Relaxed structures from a DFT study of these cases:
- an O vacancy with 2 N in place of 2 O beside it near the interface of amorphous Al2O3 on amorphous InGaZnO4
- an O vacancy near the interface of amorphous Al2O3 on amorphous InGaZnO4

They can include metastable forms and reference structures, such as a clean host or a free molecule. Learned potentials proposed many of the starting structures, and made any amorphous part.

A periodic cell (Al52Ga20In20N2O155Zn20, charge +6), relaxed in r2SCAN:
269
Lattice="11 0 0 0 11 0 0 0 25.6374" pbc="T T T"
Ga 8.311 3.764 0.341
O 7.628 9.485 0.282
O 0.313 9.916 0.255
Zn 7.051 0.302 0.451
Zn 3.6 0.574 0.523
In 2.636 3.976 0.528
O 5.695 7.286 0.78
Ga 5.77 5.384 1.079
In 10.966 6.097 1.124
In 9.473 9.035 1.067
O 5.975 3.269 1.192
O 8.99 5.301 1.2
In 3.56 7.505 1.193
O 1.392 7.738 1.274
O 3.917 5.373 1.501
O 3.528 9.836 1.458
O 3.213 2.181 1.567
O 9.088 2.62 1.634
Zn 10.995 2.828 1.581
O 0.614 0.949 1.737
Zn 1.645 9.759 1.737
O 0.977 4.377 2.159
O 6.193 0.304 2.261
Ga 6.027 2.111 2.534
O 9.82 7.481 2.571
O 9.115 10.424 2.605
O 6.407 5.62 2.91
Zn 8.482 5.877 3.028
Ga 10.657 0.263 3.108
In 4.759 10.008 3.143
Ga 3.002 1.828 3.317
O 4.283 7.921 3.293
Zn 8.987 2.964 3.508
O 0.733 9.71 3.541
Zn 4.931 4.624 3.708
O 4.714 2.561 3.815
Ga 0.162 7.924 3.75
O 7.255 2.13 3.926
Ga 1.512 4.63 3.891
O 1.325 6.53 3.863
O 3.312 0.184 4.085
In 7.909 0.098 4.162
O 1.75 2.646 4.32
In 6.08 7.443 4.292
O 10.011 1.39 4.394
O 9.299 4.615 4.434
O 3.262 4.924 4.609
O 6.319 9.644 4.61
Zn 3.103 6.993 4.667
O 7.91 6.852 4.971
Zn 2.051 10.109 4.964
Ga 5.722 2.301 5.431
O 6.001 4.16 5.532
O 10.835 7.811 5.633
Zn 0.041 2.482 5.665
O 0.784 4.388 5.715
Zn 10.667 5.829 5.787
O 2.594 8.502 5.834
O 4.824 6.878 5.903
O 8.823 10.08 5.885
In 7.933 4.883 5.993
In 2.705 3.545 6.184
O 6.949 1.223 6.264
O 4.153 1.96 6.527
In 8.902 8.021 6.516
In 6.741 10.249 6.798
O 1.128 10.414 6.784
Zn 5.157 5.209 6.918
Ga 1.046 8.462 7.029
Zn 2.763 0.569 7.122
O 9.345 6.008 7.209
O 1.481 2.189 7.28
O 9.764 2.198 7.255
In 10.138 0.007 7.365
In 4.081 8.06 7.471
O 7.086 8.34 7.489
O 4.712 10.115 7.451
O 7.46 4.121 7.934
O 3.751 4.206 7.898
In 7.766 2.064 8.134
O 2.161 7.453 8.125
O 10.418 8.695 8.177
Ga 4.311 2.517 8.461
O 5.355 6.207 8.536
O 8.3 10.942 8.476
O 5.797 1.521 8.821
In 0.165 2.904 8.773
Zn 8.819 5.148 8.92
O 3.367 0.817 9.073
In 6.692 7.622 9.327
Ga 4.953 10.655 9.253
O 10.891 0.771 9.369
Zn 1.974 6.057 9.367
O 4.728 8.655 9.62
Ga 10.127 7.884 9.846
Zn 1.674 0.672 9.895
O 1.666 4.087 9.928
O 9.935 4.046 10.018
Ga 4.788 5.253 10.012
O 8.536 6.872 9.984
O 4.516 3.439 10.33
N 1.914 9.418 10.341
In 9.098 0.1 10.444
O 7.954 1.919 10.374
O 0.428 6.758 10.422
O 3.4 6.298 10.722
O 6.079 10.644 10.706
Zn 6.063 1.714 10.811
O 5.998 6.439 11.084
O 9.736 9.222 11.134
Ga 2.844 3.221 11.217
Ga 4.532 7.658 11.223
N 2.099 9.019 11.346
O 2.021 1.584 11.527
In 0.523 5.062 11.587
In 9.032 2.938 11.753
Zn 7.829 6.412 11.905
O 9.946 0.827 12.296
O 4.994 1.532 12.419
O 10.937 3.282 12.492
O 8.267 4.708 12.502
Zn 5.253 10.597 12.469
O 2.55 4.331 12.608
O 4.798 8.636 12.714
Ga 0.69 1.384 12.821
O 7.922 8.035 13
Ga 9.523 9.035 12.987
O 0.263 8.175 13.374
Ga 1.724 9.196 13.525
O 7.822 2.257 13.645
O 10.936 5.544 13.568
Ga 5.96 2.163 13.798
Zn 3.974 4.386 13.82
O 1.559 10.936 13.795
O 5.882 4.007 13.945
Ga 6.363 8.531 13.874
Al 7.724 4.249 14.115
O 6.33 10.353 14.147
Al 10.846 3.891 14.239
O 0.276 2.064 14.509
O 9.491 10.007 14.532
Al 0.336 6.846 14.611
In 9.276 1.117 14.829
O 2.946 9.136 14.896
O 7.443 5.792 15.025
O 9.239 3.766 15.064
O 4.106 5.867 15.249
O 1.916 6.733 15.324
O 5.607 7.736 15.371
O 5.42 1.591 15.482
O 3.256 3.526 15.541
Al 3.587 7.573 15.525
Al 2.019 10.565 15.689
Al 6.217 0.038 15.779
O 0.79 4.212 15.769
Al 5.805 5.841 15.811
O 10.113 7.294 15.756
Al 2.419 5.061 15.969
Al 9.788 9.085 16.094
O 2.245 1.178 16.25
Al 1.065 2.444 16.168
Al 8.506 6.618 16.241
O 7.87 0.4 16.306
O 8.11 8.424 16.343
O 0.465 9.8 16.27
Al 4.606 2.876 16.453
O 10.367 1.94 16.749
O 5.688 4.279 16.762
O 5.438 9.843 16.81
Al 9.47 3.524 16.887
Al 6.49 8.365 17.008
O 8.803 5.184 17.274
O 3.791 7.761 17.321
O 7.854 2.874 17.449
O 6.675 6.522 17.376
O 2.703 10.26 17.51
O 2.395 5.318 17.723
Al 7.128 4.454 17.76
Al 7.834 1.192 17.908
Al 4.131 9.404 17.92
O 4.237 2.112 17.961
O 1.475 2.712 18.016
Al 0.923 9.701 18.014
Al 2.596 1.211 18.152
Al 2.619 6.925 18.404
O 10.129 9.216 18.447
O 1.318 8.075 18.509
O 6.377 0.564 18.648
O 10.25 3.623 18.569
Al 10.803 1.872 18.716
Al 1.1 4.401 18.679
O 0.881 0.308 18.783
O 0.084 5.862 18.846
O 6.667 8.598 18.764
O 9.254 0.899 18.888
Al 7.16 6.904 19.245
Al 9.415 5.18 19.251
O 8.91 6.975 19.308
Al 10.666 7.553 19.259
O 7.402 4.91 19.425
Al 5.077 1.622 19.502
O 4.475 9.421 19.671
Al 9.428 10.337 19.674
O 3.307 0.963 19.854
Al 6.317 10.052 19.868
O 3.381 6.802 19.968
O 1.865 4.318 20.334
O 0.45 1.98 20.442
O 5.881 6.501 20.413
O 5.973 2.903 20.457
O 7.954 10.206 20.532
Al 0.955 0.25 20.711
Al 4.774 7.85 20.807
O 5.53 0.461 20.9
Al 6.108 4.725 20.862
O 2.065 9.825 20.854
O 9.752 4.834 20.951
O 0.108 7.558 20.977
Al 3.726 10.583 20.958
Al 2.911 5.544 21.115
O 10.446 10.381 21.059
Al 1.289 3.066 21.484
O 6.126 8.893 21.499
O 4.351 4.667 21.683
Al 6.605 1.757 21.835
Al 0.026 5.878 21.832
Al 1.651 8.236 21.797
O 3.563 8.248 22.084
O 8.283 2.429 22.25
O 1.774 6.334 22.197
Al 7.572 9.667 22.171
O 7.184 4.941 22.334
Al 8.88 4.29 22.413
O 0.969 0.54 22.515
O 2.686 2.533 22.515
O 0.397 4.023 22.629
O 3.849 10.989 22.752
Al 10.598 10.275 22.863
O 6.981 0.166 23.01
Al 4.136 3.449 22.952
O 9.052 9.122 23.005
O 5.626 2.511 23.131
O 9.762 6.002 23.11
Al 2.448 0.912 23.277
O 0.765 8.91 23.295
Al 6.59 5.827 23.747
O 5.026 6.486 23.735
Al 4.117 7.938 23.714
Al 5.342 10.858 23.706
Al 8.766 1.804 23.849
Al 9.266 7.517 23.791
O 10.004 0.554 24.194
O 9.34 3.605 24.243
Al 0.135 3.942 24.331
O 7.579 7.227 24.259
O 5.343 9.177 24.295
O 4.095 3.547 24.726
O 2.15 0.522 24.921
O 2.806 8.017 24.86
Al 5.753 2.714 25.008
Al 1.051 8.41 25.023
O 7.547 2.018 25.148
O 6.727 4.684 25.135
O 5.257 0.873 25.183
O 1.054 5.141 25.229
O 10.307 7.65 25.246
O 0.592 2.563 25.329
Al 6.54 8.277 25.252
Al 0.463 0.736 25.459

A periodic cell (Al52Ga20In20N2O155Zn20, charge +4), relaxed in r2SCAN:
269
Lattice="11 0 0 0 11 0 0 0 25.6374" pbc="T T T"
O 7.599 9.493 0.246
Ga 8.251 3.762 0.326
O 0.26 9.918 0.251
Zn 6.986 0.304 0.419
Zn 3.605 0.542 0.528
In 2.575 3.952 0.505
O 5.658 7.26 0.739
O 8.943 5.316 1.136
Ga 5.705 5.354 1.068
In 10.924 6.102 1.125
In 9.417 9.049 1.115
O 5.952 3.279 1.174
In 3.498 7.48 1.163
O 1.335 7.728 1.219
O 3.852 5.367 1.415
O 3.437 9.78 1.401
O 3.156 2.171 1.535
O 9.03 2.623 1.597
Zn 10.934 2.824 1.606
O 0.513 0.938 1.742
Zn 1.573 9.734 1.764
O 5.871 0.344 2.019
O 0.92 4.381 2.143
Ga 5.947 2.078 2.502
O 9.762 7.467 2.588
O 8.989 10.424 2.659
O 6.375 5.596 2.893
Zn 8.467 5.806 2.993
Ga 10.55 0.242 3.123
In 4.701 9.946 3.067
O 4.198 7.841 3.234
Ga 2.974 1.827 3.292
Zn 8.875 2.851 3.499
O 0.652 9.693 3.544
O 4.675 2.553 3.814
Zn 4.974 4.574 3.805
O 1.264 6.545 3.823
Ga 0.065 7.913 3.821
O 7.181 1.965 3.877
Ga 1.454 4.658 3.878
O 3.245 0.153 3.995
In 6.058 7.397 4.21
O 1.732 2.685 4.281
O 9.211 4.535 4.336
O 6.336 9.464 4.255
O 10.004 1.42 4.392
In 7.844 10.935 4.423
O 3.238 4.939 4.563
Zn 3.059 6.979 4.61
Zn 2.006 10.127 4.956
O 7.862 6.854 5.054
Ga 5.77 2.182 5.409
O 6.06 4.056 5.527
Zn 0.046 2.493 5.63
O 0.768 4.423 5.708
O 10.807 7.824 5.693
O 2.578 8.492 5.772
O 4.858 6.799 5.886
O 9.088 10.053 5.876
In 8.004 4.903 5.964
O 6.85 0.873 6.107
In 2.745 3.526 6.119
Zn 10.844 5.926 6.094
O 4.184 1.931 6.494
In 8.775 8.12 6.543
O 1.165 10.407 6.798
Zn 5.222 5.121 6.916
Ga 1.036 8.489 7.043
Zn 2.78 0.559 7.184
O 1.498 2.173 7.159
O 9.831 2.176 7.235
O 9.356 6.143 7.263
In 4.062 8.02 7.345
In 10.187 0.026 7.376
O 4.385 10.129 7.585
O 7.047 8.659 7.657
In 6.518 10.697 7.734
O 3.74 4.177 7.862
O 7.541 4.23 7.882
O 2.138 7.313 7.977
O 10.47 8.749 8.26
Ga 4.374 2.492 8.401
In 8.093 2.347 8.488
O 5.552 6.013 8.546
O 8.432 0.117 8.615
O 6.032 1.717 8.639
In 0.321 2.831 8.754
Zn 8.879 5.259 8.937
O 3.315 1.024 9.123
Zn 2.002 6.004 9.295
In 6.678 7.563 9.334
O 0.004 0.786 9.409
O 4.682 8.349 9.506
Ga 4.227 10.243 9.474
O 9.646 3.662 9.721
O 1.62 4.082 9.949
Ga 10.194 7.919 9.902
O 8.573 6.913 10.032
Ga 4.896 5.213 10.055
Zn 1.683 0.473 10.195
O 4.578 3.391 10.319
O 0.436 6.679 10.397
O 5.749 10.592 10.434
In 9.292 0.143 10.55
N 2.62 9.835 10.63
Zn 5.941 1.583 10.658
O 7.891 1.77 10.652
O 3.39 6.129 10.698
Ga 2.893 3.235 11.14
O 5.974 6.425 11.128
Ga 4.352 7.638 11.244
O 9.824 9.242 11.215
N 2.768 8.976 11.506
O 2.074 1.681 11.619
In 9.089 2.994 11.76
In 0.869 5.231 11.785
Zn 7.807 6.432 11.916
O 10.037 0.928 12.382
O 5.093 1.402 12.41
Zn 5.372 10.494 12.41
O 10.966 3.46 12.477
O 8.287 4.734 12.523
O 2.657 4.321 12.601
O 5.085 8.559 12.677
Ga 0.775 1.46 12.882
O 8.069 7.973 13.095
Ga 9.641 8.996 13.069
Ga 1.895 9.261 13.233
O 0.363 8.254 13.441
O 7.887 2.292 13.736
O 0.083 5.651 13.674
Ga 6.031 2.113 13.755
Zn 4.042 4.379 13.845
O 1.511 10.937 13.794
O 5.912 3.958 13.917
Ga 6.496 8.502 13.917
Al 7.74 4.246 14.126
O 6.441 10.339 14.147
Al 10.872 3.985 14.263
O 0.311 2.176 14.508
O 9.492 10.012 14.587
Al 0.424 6.988 14.701
In 9.329 1.107 14.823
O 2.961 9.146 14.813
O 7.429 5.791 15.045
O 9.28 3.879 15.081
O 4.122 5.886 15.231
O 5.631 7.747 15.398
O 5.453 1.579 15.457
O 1.959 6.775 15.459
Al 3.612 7.621 15.512
O 3.265 3.532 15.551
Al 1.974 10.543 15.574
Al 6.261 0.031 15.762
O 0.816 4.247 15.829
Al 5.803 5.866 15.838
O 10.137 7.332 15.809
Al 2.45 5.08 16
O 2.217 1.147 16.221
Al 1.095 2.469 16.162
Al 8.536 6.619 16.219
Al 9.78 9.116 16.175
O 7.901 0.398 16.325
O 8.1 8.408 16.35
O 0.474 9.8 16.277
Al 4.634 2.858 16.423
O 10.375 1.957 16.726
O 5.689 4.278 16.753
O 5.461 9.861 16.81
Al 9.485 3.55 16.876
Al 6.482 8.361 17.017
O 8.804 5.208 17.292
O 3.816 7.785 17.322
O 7.865 2.896 17.437
O 6.646 6.513 17.41
O 2.713 10.272 17.52
Al 7.127 4.474 17.756
O 2.438 5.314 17.759
Al 7.837 1.213 17.902
O 4.242 2.09 17.924
Al 4.146 9.431 17.908
O 1.488 2.705 18.011
Al 0.956 9.715 17.995
Al 2.599 1.185 18.111
Al 2.631 6.947 18.389
O 10.109 9.226 18.396
O 1.314 8.083 18.5
O 6.385 0.579 18.648
O 10.261 3.629 18.559
Al 10.81 1.877 18.699
Al 1.105 4.406 18.664
O 0.866 0.309 18.777
O 0.081 5.868 18.821
O 6.67 8.606 18.768
O 9.255 0.914 18.881
Al 9.414 5.189 19.242
Al 7.156 6.909 19.248
Al 10.666 7.556 19.238
O 8.909 6.986 19.316
O 7.402 4.914 19.427
Al 5.066 1.625 19.48
O 4.475 9.432 19.663
Al 9.421 10.343 19.651
O 3.301 0.968 19.827
Al 6.311 10.064 19.862
O 3.373 6.819 19.964
O 1.838 4.327 20.331
O 0.436 1.984 20.432
O 5.96 2.911 20.422
O 5.87 6.508 20.407
O 7.95 10.215 20.519
Al 0.937 0.254 20.7
Al 6.092 4.728 20.847
Al 4.765 7.858 20.806
O 2.046 9.829 20.828
O 5.516 0.472 20.887
O 9.749 4.838 20.941
Al 3.703 10.59 20.935
O 0.104 7.562 20.958
O 10.433 10.375 21.041
Al 2.893 5.555 21.098
Al 1.263 3.073 21.48
O 6.118 8.904 21.489
O 4.326 4.663 21.645
Al 6.585 1.77 21.815
Al 0.011 5.888 21.832
Al 1.634 8.248 21.792
O 3.544 8.271 22.068
O 8.265 2.429 22.221
O 1.761 6.342 22.187
Al 7.562 9.677 22.159
O 7.17 4.948 22.312
Al 8.862 4.297 22.401
O 0.953 0.537 22.499
O 2.661 2.531 22.496
O 0.376 4.029 22.629
O 3.814 10.991 22.72
Al 4.106 3.458 22.928
Al 10.578 10.282 22.857
O 6.955 0.171 22.987
O 9.033 9.126 22.988
O 5.612 2.555 23.087
O 9.737 6.022 23.092
Al 2.424 0.915 23.281
O 0.736 8.912 23.285
Al 6.555 5.828 23.724
O 4.99 6.481 23.655
Al 4.083 7.931 23.699
Al 5.309 10.847 23.667
Al 8.735 1.809 23.831
Al 9.229 7.526 23.794
O 9.978 0.564 24.168
O 9.302 3.608 24.212
O 7.535 7.233 24.229
Al 0.093 3.939 24.332
O 5.309 9.172 24.277
O 4.052 3.551 24.695
O 2.759 7.996 24.819
O 2.118 0.528 24.922
Al 5.713 2.725 24.975
Al 1.004 8.408 25.028
O 5.188 0.902 25.084
O 7.502 2.017 25.111
O 6.676 4.675 25.095
O 1.004 5.147 25.212
O 10.246 7.668 25.25
Al 6.51 8.277 25.245
O 0.552 2.566 25.334
Al 0.432 0.735 25.478

A periodic cell (Al52Ga20In20N2O155Zn20, charge +2), relaxed in r2SCAN:
269
Lattice="11 0 0 0 11 0 0 0 25.6374" pbc="T T T"
O 7.603 9.504 0.247
Ga 8.247 3.766 0.324
O 0.268 9.929 0.256
Zn 6.975 0.312 0.447
In 2.561 3.952 0.516
Zn 3.614 0.548 0.566
O 5.661 7.257 0.729
Ga 5.691 5.349 1.088
O 8.94 5.33 1.097
In 10.93 6.118 1.146
In 9.42 9.064 1.136
O 5.956 3.274 1.187
In 3.501 7.491 1.17
O 1.341 7.737 1.185
O 3.838 5.384 1.376
O 3.422 9.771 1.415
O 3.142 2.183 1.554
O 9.024 2.615 1.571
Zn 10.927 2.835 1.64
O 0.482 0.945 1.754
Zn 1.558 9.713 1.8
O 5.791 0.361 1.994
O 0.903 4.402 2.151
Ga 5.923 2.079 2.533
O 9.756 7.471 2.592
O 8.961 10.432 2.674
O 6.362 5.605 2.899
Zn 8.449 5.804 2.96
Ga 10.53 0.235 3.148
In 4.677 9.947 3.095
Ga 2.966 1.876 3.327
O 4.208 7.837 3.251
Zn 8.838 2.79 3.482
O 0.629 9.688 3.559
O 1.28 6.603 3.749
O 4.675 2.574 3.838
O 7.162 1.903 3.9
Zn 5.004 4.584 3.906
Ga 1.397 4.719 3.905
Ga 0.016 7.901 3.891
O 3.207 0.172 3.978
O 9.202 4.497 4.212
O 6.338 9.439 4.215
O 1.709 2.743 4.283
In 6.065 7.382 4.268
O 10.008 1.431 4.402
O 3.224 4.985 4.549
In 7.821 10.902 4.505
Zn 3.035 7.004 4.61
Zn 1.972 10.182 4.987
O 7.888 6.851 5.081
Ga 5.775 2.186 5.473
O 6.132 4.061 5.534
Zn 0.037 2.538 5.639
O 0.727 4.505 5.706
O 10.816 7.846 5.729
O 2.565 8.531 5.787
In 8.194 4.901 5.938
O 4.871 6.785 5.947
O 9.124 10.028 5.87
In 2.724 3.622 6.145
O 6.752 0.784 6.157
O 4.161 2.026 6.49
Zn 0.246 6.063 6.588
In 8.793 8.102 6.604
O 1.134 10.466 6.802
Zn 5.356 5.109 6.987
O 1.458 2.243 7.122
Ga 0.99 8.582 7.073
Zn 2.752 0.66 7.21
O 9.809 2.179 7.223
O 9.463 6.149 7.315
In 3.998 8.047 7.308
In 10.13 0.05 7.402
O 4.256 10.166 7.528
O 1.838 6.976 7.658
O 7.045 8.671 7.682
O 7.654 4.222 7.79
O 3.745 4.277 7.858
In 6.397 10.708 7.912
O 10.445 8.788 8.282
Ga 4.351 2.583 8.426
In 8.09 2.36 8.51
O 8.384 0.135 8.64
O 6.028 1.834 8.63
O 5.769 5.814 8.677
In 0.312 2.816 8.778
Zn 8.853 5.287 8.964
O 3.245 1.199 9.1
Zn 2.014 6.047 9.284
O 10.938 0.816 9.416
In 6.635 7.559 9.355
O 4.607 8.223 9.365
Ga 3.952 10.195 9.409
O 9.603 3.648 9.725
O 1.62 4.043 9.941
Ga 10.209 7.929 9.928
O 8.556 6.939 10.062
O 5.62 10.552 10.139
Zn 1.606 0.294 10.194
Ga 4.902 5.211 10.163
N 2.376 9.581 10.259
O 4.566 3.389 10.358
O 0.393 6.613 10.351
In 9.264 0.15 10.575
Zn 5.896 1.481 10.622
O 7.846 1.747 10.696
O 3.342 6.132 10.697
Ga 2.87 3.112 11.091
O 5.919 6.453 11.192
Ga 4.245 7.708 11.243
O 9.799 9.25 11.22
O 2.006 1.59 11.576
N 3.072 9.241 11.558
In 0.939 5.199 11.746
In 9.06 3.01 11.75
Zn 7.757 6.459 11.954
Zn 4.8 10.357 12.216
O 10.002 0.923 12.432
O 5.064 1.248 12.368
O 10.934 3.473 12.456
O 8.216 4.722 12.526
O 2.667 4.205 12.577
O 5.26 8.514 12.633
Ga 0.758 1.438 12.877
Ga 9.71 8.987 13.067
Ga 2.038 9.321 13.097
O 8.155 7.94 13.186
O 0.463 8.301 13.377
O 0.185 5.655 13.642
Ga 6.029 1.925 13.722
O 7.874 2.253 13.768
Zn 4.047 4.316 13.816
O 1.464 10.918 13.8
O 5.875 3.803 13.893
Ga 6.559 8.611 13.897
Al 7.683 4.168 14.114
Al 10.884 4.002 14.236
O 6.485 10.405 14.202
O 0.354 2.211 14.494
Al 0.509 7.033 14.616
O 9.521 9.999 14.594
In 9.341 1.089 14.803
O 3 9.171 14.804
O 7.399 5.725 15.046
O 9.286 3.898 15.05
O 4.131 5.875 15.197
O 5.667 7.756 15.395
O 5.446 1.55 15.48
O 1.991 6.8 15.468
Al 3.652 7.64 15.48
Al 1.948 10.521 15.521
O 3.225 3.515 15.576
O 10.182 7.324 15.701
Al 6.29 0.029 15.809
O 0.798 4.271 15.846
Al 5.792 5.882 15.843
Al 2.449 5.097 15.988
Al 1.145 2.487 16.136
Al 8.604 6.579 16.094
Al 9.807 9.085 16.138
O 2.204 1.106 16.226
O 0.492 9.765 16.298
O 7.94 0.396 16.36
Al 4.638 2.852 16.406
O 8.152 8.338 16.377
O 10.4 1.969 16.712
O 5.683 4.271 16.742
Al 9.518 3.572 16.843
O 5.5 9.847 16.851
Al 6.514 8.332 17.013
O 8.829 5.242 17.268
O 3.828 7.782 17.309
O 7.892 2.927 17.421
O 6.596 6.488 17.444
O 2.732 10.272 17.58
Al 7.138 4.511 17.721
O 2.448 5.318 17.754
Al 7.866 1.247 17.905
O 4.248 2.085 17.919
Al 4.164 9.417 17.908
O 1.508 2.703 18.006
Al 0.979 9.711 18.011
Al 2.61 1.165 18.102
Al 2.648 6.949 18.377
O 10.135 9.222 18.443
O 10.28 3.642 18.544
O 1.331 8.078 18.521
O 6.412 0.603 18.654
Al 10.832 1.887 18.676
Al 1.117 4.409 18.651
O 0.868 0.31 18.787
O 0.095 5.875 18.839
O 6.707 8.602 18.772
O 9.275 0.938 18.895
Al 9.427 5.189 19.242
Al 7.173 6.902 19.242
Al 10.674 7.563 19.258
O 7.422 4.903 19.413
O 8.922 6.977 19.357
Al 5.074 1.629 19.472
O 4.5 9.428 19.667
Al 9.44 10.362 19.658
O 3.31 0.975 19.835
Al 6.333 10.066 19.85
O 3.399 6.818 19.954
O 1.852 4.332 20.326
O 0.449 1.997 20.43
O 5.966 2.911 20.426
O 5.893 6.505 20.413
O 7.964 10.232 20.524
Al 0.949 0.268 20.703
Al 6.11 4.726 20.839
Al 4.788 7.858 20.803
O 2.055 9.836 20.834
O 5.526 0.47 20.884
O 9.765 4.825 20.946
Al 3.717 10.592 20.932
O 0.112 7.569 20.977
Al 2.908 5.559 21.087
O 10.442 10.395 21.057
Al 1.278 3.081 21.478
O 6.139 8.901 21.491
O 4.337 4.663 21.641
Al 6.586 1.769 21.815
Al 0.024 5.888 21.836
Al 1.646 8.255 21.797
O 3.56 8.275 22.061
O 8.268 2.424 22.22
O 1.779 6.345 22.181
Al 7.575 9.684 22.158
O 7.18 4.947 22.313
Al 8.869 4.292 22.401
O 0.97 0.548 22.506
O 2.674 2.534 22.495
O 0.4 4.037 22.638
O 3.823 10.992 22.722
Al 4.114 3.466 22.931
Al 10.591 10.294 22.867
O 6.959 0.174 22.988
O 9.041 9.132 22.992
O 5.617 2.559 23.088
O 9.746 6.028 23.092
Al 2.438 0.923 23.292
O 0.749 8.923 23.29
O 4.999 6.481 23.634
Al 6.561 5.825 23.727
Al 4.097 7.933 23.694
Al 5.315 10.849 23.673
Al 8.735 1.808 23.834
Al 9.236 7.531 23.8
O 9.986 0.573 24.17
O 9.306 3.607 24.2
O 7.541 7.232 24.232
Al 0.095 3.946 24.34
O 5.323 9.172 24.275
O 4.048 3.549 24.697
O 2.773 8.009 24.807
O 2.13 0.547 24.937
Al 5.71 2.728 24.982
Al 1.015 8.417 25.035
O 5.179 0.908 25.08
O 7.496 2.015 25.106
O 6.665 4.666 25.093
O 0.998 5.159 25.216
O 0.553 2.578 25.348
O 10.245 7.686 25.254
Al 6.521 8.281 25.252
Al 0.441 0.747 25.503
